DFT results

rVV10 gives Sb2S2Se (R-3m) (-2.25% biaxial strain in the (0001) plane, other dimensions held) a half-trace of the in-plane stress tensor (compression negative) of -2.930 GPa.
DFT (r2SCAN) gives ordered PdIn0.5Al0.5 (P63/mmc, hexagonal) an electrical resistivity at 300 K of 7.3 μΩ·cm.